[r²SCAN] Si(110) with a SiO2 interlayer beneath HfO2, Si dangling bond (backed by three Si, a centre of the Pb family) near the interface, 0.6 Å into the Si from interface 4, the lower (110) face of Si against SiO2, total charge 0, reaction: Si• + H2 → Si-H + H (remark: one path at one site in one model; the released atom ends up bonded, not free; only H's modes are counted; the same calculation in HSE06 missed its lab check): forward-barrier shift from zero-point motion with hydrogen = -0.102 eV, ZPE correction to the forward barrier (D) = -0.072 eV, ZPE correction to the reverse activation energy (H) = -0.148 eV, change in reverse barrier height due to zero-point energy, D case = -0.105 eV, ZPE(final state) − ZPE(initial state), H isotope = 0.047 eV, ZPE correction to ΔE_rxn with D in place of H = 0.033 eV
[r²SCAN] an O vacancy near the interface of Al2O3 on In0.5Ga0.5As(110), 0.3 Å into the amorphous Al2O3 from interface 1, the upper (110) face of In0.5Ga0.5As against Al2O3, total charge 0, reaction: the O vacancy + H2 → 2 H on its cations (remark: one path at one site in one model; only H's modes are counted; not checked against measurements): forward-barrier shift from zero-point motion with hydrogen = -0.036 eV, ZPE correction to the forward barrier (D) = -0.026 eV, ZPE correction to the reverse activation energy (H) = -0.084 eV, change in reverse barrier height due to zero-point energy, D case = -0.060 eV, ZPE(final state) − ZPE(initial state), H isotope = 0.048 eV, ZPE correction to ΔE_rxn with D in place of H = 0.034 eV
[r²SCAN] SiO2 on Si(001) (model 3), Si dangling bond (backed by three Si, a centre of the Pb family) near the interface, 0.9 Å into the Si from interface 1, total charge 0, reaction: Si-H + H′2 → Si-H′ + HH′ (remark: one path at one site in one model; only H's modes are counted; the same calculation in HSE06 missed its lab check): forward-barrier shift from zero-point motion with hydrogen = -0.041 eV, ZPE correction to the forward barrier (D) = -0.029 eV, ZPE correction to the reverse activation energy (H) = -0.052 eV, change in reverse barrier height due to zero-point energy, D case = -0.037 eV, ZPE(final state) − ZPE(initial state), H isotope = 0.012 eV, ZPE correction to ΔE_rxn with D in place of H = 0.008 eV
[r²SCAN] a Ga dangling bond (backed by three N) near the interface of SiO2 on the polar faces of Al0.25Ga0.75N, 0.6 Å into the Al0.25Ga0.75N from interface 1, the metal face, (0001), of Al0.25Ga0.75N against SiO2, total charge 0, reaction: Ga-F + H2O → Ga-OH + HF (remark: one path at one site in one model; only H's modes are counted, with one too many at the saddle; not checked against measurements): forward-barrier shift from zero-point motion with hydrogen = -0.038 eV, ZPE correction to the forward barrier (D) = -0.027 eV, ZPE correction to the reverse activation energy (H) = -0.013 eV, change in reverse barrier height due to zero-point energy, D case = -0.009 eV, ZPE(final state) − ZPE(initial state), H isotope = -0.024 eV, ZPE correction to ΔE_rxn with D in place of H = -0.017 eV
[r²SCAN] an N dangling bond (backed by two Si) near the interface of SiO2 on Si3N4, 6.6 Å into the amorphous Si3N4 from interface 2, total charge 0, reaction: N-H → bare N + H on a nearby anion (remark: one path at one site in one model; only H's modes are counted; not checked against measurements): forward-barrier shift from zero-point motion with hydrogen = -0.123 eV, ZPE correction to the forward barrier (D) = -0.087 eV, ZPE correction to the reverse activation energy (H) = -0.137 eV, change in reverse barrier height due to zero-point energy, D case = -0.097 eV, ZPE(final state) − ZPE(initial state), H isotope = 0.014 eV, ZPE correction to ΔE_rxn with D in place of H = 0.010 eV
[r²SCAN] N dangling bond bonded to two Si, close to the interface of Si3N4 on polar Al0.25Ga0.75N faces, 4.8 Å into the amorphous Si3N4 from interface 2, the N face, (000-1), of Al0.25Ga0.75N against Si3N4, total charge +1, reaction: N-H + H on an anion → bare N + H2 (remark: one path at one site in one model; the end was held apart, and is no minimum; a doubtful saddle; no saddle lies above both ends; more than one step, with one saddle converged; the path dips below its start; only H's modes are counted; not checked against measurements): forward-barrier shift from zero-point motion with hydrogen = -0.218 eV, ZPE correction to the forward barrier (D) = -0.154 eV, ZPE correction to the reverse activation energy (H) = 0.000 eV, change in reverse barrier height due to zero-point energy, D case = 0.000 eV, ZPE(final state) − ZPE(initial state), H isotope = -0.218 eV, ZPE correction to ΔE_rxn with D in place of H = -0.154 eV
[r²SCAN] an O vacancy near the interface of SiO2 on the polar faces of 4H-SiC, 2.6 Å into the amorphous SiO2 from interface 2, the C face, (000-1), of 4H-SiC against SiO2, total charge 0, reaction: Si-Si + H2 → Si-H + H-Si (remark: one path at one site in one model; only H's modes are counted; not checked against measurements): forward-barrier shift from zero-point motion with hydrogen = 0.051 eV, ZPE correction to the forward barrier (D) = 0.036 eV, ZPE correction to the reverse activation energy (H) = -0.121 eV, change in reverse barrier height due to zero-point energy, D case = -0.085 eV, ZPE(final state) − ZPE(initial state), H isotope = 0.172 eV, ZPE correction to ΔE_rxn with D in place of H = 0.121 eV
[r²SCAN] a Ge dangling bond (backed by three Ge) near the interface of GeO2 on Ge(001), 1.5 Å into the Ge from interface 2, total charge 0, reaction: Ge-H + H2O → Ge-OH + H2 (remark: one path at one site in one model; the products have a lower arrangement; only H's modes are counted; not checked against measurements): forward-barrier shift from zero-point motion with hydrogen = -0.175 eV, ZPE correction to the forward barrier (D) = -0.124 eV, ZPE correction to the reverse activation energy (H) = -0.028 eV, change in reverse barrier height due to zero-point energy, D case = -0.020 eV, ZPE(final state) − ZPE(initial state), H isotope = -0.146 eV, ZPE correction to ΔE_rxn with D in place of H = -0.104 eV
[r²SCAN] regular Hf-O bond near the interface of an orthorhombic HfO2(100) film on amorphous SiO2, 0.6 Å into the orthorhombic HfO2 from interface 1, total charge 0, reaction: Hf-O + HF → Hf-F + H-O (remark: one path at one site in one model; only H's modes are counted, with one too many at the saddle; not checked against measurements): forward-barrier shift from zero-point motion with hydrogen = 0.018 eV, ZPE correction to the forward barrier (D) = 0.013 eV, ZPE correction to the reverse activation energy (H) = 0.006 eV, change in reverse barrier height due to zero-point energy, D case = 0.004 eV, ZPE(final state) − ZPE(initial state), H isotope = 0.012 eV, ZPE correction to ΔE_rxn with D in place of H = 0.009 eV
[r²SCAN] O vacancy in the vicinity of the a-SiO2/a-La2O3 interface, 0.3 Å into the amorphous SiO2 from interface 1, total charge +2, reaction: H in the O vacancy + H on a nearby anion → the vacancy + H2 (remark: one path at one site in one model; the end was held apart, and is no minimum; a doubtful saddle; no saddle lies above both ends; the reactants have a lower arrangement; only H's modes are counted; not checked against measurements): forward-barrier shift from zero-point motion with hydrogen = -0.118 eV, ZPE correction to the forward barrier (D) = -0.083 eV, ZPE correction to the reverse activation energy (H) = 0.000 eV, change in reverse barrier height due to zero-point energy, D case = 0.000 eV, ZPE(final state) − ZPE(initial state), H isotope = -0.118 eV, ZPE correction to ΔE_rxn with D in place of H = -0.083 eV
[r²SCAN] threefold-coordinated Si with back bonds to one Ge, one O and one Si near the interface of HfO2/SiO2 on Si-strained Si0.5Ge0.5(001), 0.7 Å into the Si0.5Ge0.5 from interface 1, the upper (001) face of Si0.5Ge0.5 against SiO2, total charge 0, reaction: Si-H → H in one of that atom's back bonds (remark: one path at one site in one model; the end is hardly a minimum; only H's modes are counted, with one too many at the saddle; the same calculation in HSE06 missed its lab check): forward-barrier shift from zero-point motion with hydrogen = -0.042 eV, ZPE correction to the forward barrier (D) = -0.029 eV, ZPE correction to the reverse activation energy (H) = -0.011 eV, change in reverse barrier height due to zero-point energy, D case = -0.008 eV, ZPE(final state) − ZPE(initial state), H isotope = -0.030 eV, ZPE correction to ΔE_rxn with D in place of H = -0.021 eV
[rev-vdW-DF2] reaction Ti(N(CH3)2)3(Cp)* → Ti(cyclo[CCHCHCHCH])(N(CH3)2)3* + H* on N/Ti-terminated TiN(100): ZPVE correction to the forward barrier height = -0.19 eV
[rev-vdW-DF2] reaction Ta((CH3)3CN)(N(CH3)2)2(NH2)* + H* → Ta((CH3)3CN)(N(CH3)2)(NH2)* + HN(CH3)2* on N-terminated ε-TaN(10-11): ZPVE correction to the forward barrier height = -0.06 eV
[rev-vdW-DF2] reaction Co(tmeda)Cl2* → Co(CH3N(CH2)CH2CH2N(CH3)CH3)Cl2* + H* on Si-terminated CoSi2(111), tmeda: tetramethylethylenediamine (remark: the barrier may be far too high, as the path may not begin at the reactant's lowest pose): ZPVE correction to the forward barrier height = -0.22 eV
[r²SCAN] C dangling bond back-bonded to three Si atoms near the Al2O3/4H-SiC(0001) interface, 0.9 Å into the 4H-SiC from interface 2, the C face, (000-1), of 4H-SiC against Al2O3, total charge +1, reaction: among the atoms of C-H + H on an anion, a step that breaks C-H, C-Al, O-Al and O-H and forms C-H, C-H, O-Al, Al-O, O-Al, Al-H and Al-O (remark: one path at one site in one model; a more direct path may be much lower; only H's modes are counted; not checked against measurements): forward-barrier shift from zero-point motion with hydrogen = -0.207 eV, ZPE correction to the forward barrier (D) = -0.146 eV, ZPE correction to the reverse activation energy (H) = -0.188 eV, change in reverse barrier height due to zero-point energy, D case = -0.133 eV, ZPE(final state) − ZPE(initial state), H isotope = -0.019 eV, ZPE correction to ΔE_rxn with D in place of H = -0.013 eV
[r²SCAN+rVV10] host oxygen atom close to the amorphous Al2O3/SnO(001) interface, 6.1 Å into the amorphous Al2O3 from interface 2, total charge +1, reaction: O-H → H on another O, sought towards the channel's middle (remark: one path at one site in one model; only H's modes are counted, with one too many at the saddle; not checked against measurements): forward-barrier shift from zero-point motion with hydrogen = -0.049 eV, ZPE correction to the forward barrier (D) = -0.035 eV, ZPE correction to the reverse activation energy (H) = -0.042 eV, change in reverse barrier height due to zero-point energy, D case = -0.030 eV, ZPE(final state) − ZPE(initial state), H isotope = -0.006 eV, ZPE correction to ΔE_rxn with D in place of H = -0.005 eV
[rev-vdW-DF2] the reaction Ru(C2H5)Cp(CO)2* → Ru(C2H4)Cp(CO)2* + H* on Ru(0001) precovered with 7.5 NH per nm², 1.59 nm² cell (remark: the layer has a lower arrangement that the search missed): ZPVE correction to the forward barrier height = -0.13 eV
[r²SCAN] near-interface Ga-O bond in amorphous SiO2/β-Ga2O3(-201), 0.0 Å into the β-Ga2O3 from interface 1, total charge 0, reaction: Ga-O + H2O → Ga-OH + H-O (remark: one path at one site in one model; the bonds that change differ from those named; only H's modes are counted, with one too many at the saddle; not checked against measurements): forward-barrier shift from zero-point motion with hydrogen = -0.015 eV, ZPE correction to the forward barrier (D) = -0.011 eV, ZPE correction to the reverse activation energy (H) = -0.001 eV, change in reverse barrier height due to zero-point energy, D case = -0.001 eV, ZPE(final state) − ZPE(initial state), H isotope = -0.014 eV, ZPE correction to ΔE_rxn with D in place of H = -0.010 eV
[r²SCAN] a regular Ga-O bond near the interface of Al2O3 on Al0.25Ga0.75N(0001), 0.1 Å into the amorphous Al2O3 from interface 1, the Ga face, (0001), of Al0.25Ga0.75N against Al2O3, total charge 0, reaction: Ga-O + H2 → Ga-H + H-O (remark: one path at one site in one model; only H's modes are counted; not checked against measurements): forward-barrier shift from zero-point motion with hydrogen = 0.008 eV, ZPE correction to the forward barrier (D) = 0.006 eV, ZPE correction to the reverse activation energy (H) = -0.013 eV, change in reverse barrier height due to zero-point energy, D case = -0.009 eV, ZPE(final state) − ZPE(initial state), H isotope = 0.021 eV, ZPE correction to ΔE_rxn with D in place of H = 0.015 eV